Compound; Space group; System; Theory; Remark; Result
anatase (TiO₂); -; silicon on the titanium site; r²SCAN; this charge state isn't settled; "distance from the Si atom to its nearest neighbour, O (charge +4) 1.64 Å; displacement of the Si atom from the lattice site (charge +4) 0.54 Å; distance from the Si atom to its nearest neighbour, O (charge +3) 1.63 Å; displacement of the Si atom from the lattice site (charge +3) 0.54 Å; distance from the Si atom to its nearest neighbour, O (charge 0) 1.78 Å; displacement of the Si atom from the lattice site (charge 0) 0.00 Å"
ferroelectric LiTaO3; R3c; Si on Ta's site; DD-RSH-CAM; -; "distance from the Si atom to its nearest neighbour, O (charge +3) 1.59 Å; displacement of the Si atom from the lattice site (charge +3) 0.96 Å; distance from the Si atom to its nearest neighbour, O (charge +2) 1.61 Å; displacement of the Si atom from the lattice site (charge +2) 0.82 Å; distance from the Si atom to its nearest neighbour, O (charge -1) 1.75 Å; displacement of the Si atom from the lattice site (charge -1) 0.02 Å"
baddeleyite (ZrO₂); -; silicon on the oxygen site, Wyckoff 4e, neighbour shell 3 × Zr + 1 × O, d_avg = 2.21 Å; HSE06; -; "distance from the Si atom to its nearest neighbour, O (charge 0) 1.75 Å; displacement of the Si atom from the lattice site (charge 0) 1.29 Å; distance from the Si atom to its nearest neighbour, Zr (charge -2) 2.46 Å; displacement of the Si atom from the lattice site (charge -2) 1.16 Å; distance from the Si atom to its nearest neighbour, Zr (charge -3) 2.44 Å; displacement of the Si atom from the lattice site (charge -3) 1.31 Å"
zinc indium gallium oxide ZnInGaO₄; R3m; silicon on the gallium site; DD-RSH-CAM; -; "distance from the Si atom to its nearest neighbour, O (charge +1) 1.72 Å; displacement of the Si atom from the lattice site (charge +1) 0.02 Å"
β-Ga₂O₃; C2/m; silicon interstitial defect; r²SCAN; this charge state isn't settled; "distance from the Si atom to its nearest neighbour, O (charge +4) 1.62 Å; distance from the Si atom to its nearest neighbour, O (charge +3) 1.65 Å; distance from the Si atom to its nearest neighbour, O (charge +2) 1.68 Å"
tetragonal perovskite BaTiO₃; -; silicon interstitial defect; r²SCAN; the perfect host is probably unstable at 0 K; distance from the Si atom to its nearest neighbour, O (charge +4) 1.67 Å
HfZrO4; Cmmm; interstitial Si; r²SCAN; -; "distance from the Si atom to its nearest neighbour, O (charge +4) 1.65 Å; distance from the Si atom to its nearest neighbour, O (charge +2) 1.67 Å; distance from the Si atom to its nearest neighbour, O (charge -2) 1.80 Å; distance from the Si atom to its nearest neighbour, Hf (charge -4) 2.52 Å"
tungsten oxide WO₃; P2₁/c; silicon on the tungsten site; r²SCAN; this charge state isn't settled; "distance from the Si atom to its nearest neighbour, O (charge +1) 1.65 Å; displacement of the Si atom from the lattice site (charge +1) 0.59 Å; distance from the Si atom to its nearest neighbour, O (charge -2) 1.70 Å; displacement of the Si atom from the lattice site (charge -2) 0.03 Å"
monoclinic HfO₂; P2₁/c; silicon on the oxygen site, Wyckoff 4e, neighbour shell 3 × Hf + 1 × O, d_avg = 2.19 Å; DD-RSH-CAM; -; "distance from the Si atom to its nearest neighbour, O (charge +6) 1.64 Å; displacement of the Si atom from the lattice site (charge +6) 1.86 Å; distance from the Si atom to its nearest neighbour, O (charge +4) 1.65 Å; displacement of the Si atom from the lattice site (charge +4) 1.36 Å; distance from the Si atom to its nearest neighbour, O (charge +2) 1.70 Å; displacement of the Si atom from the lattice site (charge +2) 1.38 Å"
YAG (Y3Al5O12); Ia-3d; Si on Y's site; HSE06; -; "distance from the Si atom to its nearest neighbour, O (charge +1) 1.71 Å; displacement of the Si atom from the lattice site (charge +1) 0.88 Å; distance from the Si atom to its nearest neighbour, O (charge -1) 1.85 Å; displacement of the Si atom from the lattice site (charge -1) 0.65 Å"
ferroelectric LiNbO₃; -; silicon on the lithium site; HSE06; -; "distance from the Si atom to its nearest neighbour, O (charge +3) 1.79 Å; displacement of the Si atom from the lattice site (charge +3) 0.24 Å; distance from the Si atom to its nearest neighbour, O (charge +1) 1.75 Å; displacement of the Si atom from the lattice site (charge +1) 0.28 Å"
cubic Y₂O₃; -; silicon on the yttrium site, Wyckoff 24d, CN = 6 (O), d_avg = 2.28 Å; r²SCAN; this charge state isn't settled; "distance from the Si atom to its nearest neighbour, O (charge +1) 1.69 Å; displacement of the Si atom from the lattice site (charge +1) 0.35 Å; distance from the Si atom to its nearest neighbour, O (charge 0) 1.67 Å; displacement of the Si atom from the lattice site (charge 0) 0.38 Å; distance from the Si atom to its nearest neighbour, O (charge -2) 1.73 Å; displacement of the Si atom from the lattice site (charge -2) 1.08 Å"